SrMn<sub>2</sub>P<sub>2</sub> (P-3m1, trigonal) / PET-OMat-S (machine-learned potential) / atomic volume: 18.2 Å^3/atom